{"formula": "orthorhombic Ni5Ga3Sn2", "sg": "Cmcm, No. 63", "case": "r2SCAN structure, axes a < c < b", "xc": "LAK", "ballistic conductance per area (across the (111) plane) [×10¹⁵ S/m²]": 0.673}